formula  system  theory  effective coordination number of Y  mean bond length at Y sites [Å]  effective coordination number of Zr  mean bond length at Zr sites [Å]  effective coordination number of Gd  mean bond length at Gd sites [Å]
dual cation-doped m-ZrO2 (P21/c) with Y on 3.12% and Gd on 3.12% of cation sites and charge-compensating vacancies on 1.56% of O sites  fully relaxed, single Zr30YGdO63 SQS  r²SCAN+rVV10  6.8  2.275  6.6  2.139  6.8  2.293